α-cristobalite SiO₂(101) slab bearing 4.9 single silanols (≡Si-OH) per square nanometer of surface, band of the bend of OH bonded to Si (the lower in wavenumber of 2 such; 2 modes per cell) at the reacting site before the step O-Ru(C5H5)* + HCOOH → O-Ru(O2CH)* + CpH (earlier: RuCp2 binds at O-H and loses Cp as CpH), A_cell = 1.6 nm²
functional: r2SCAN+rVV10
proportion of the band due to the named motion: 50 %